{"formula": "InIrFeHf", "sg": "F-43m", "xc": "OFR2", "calculated bandgap [eV]": 0.00}
{"formula": "Ag8TiSc", "sg": "P4/m", "xc": "OFR2", "calculated bandgap [eV]": 0.00}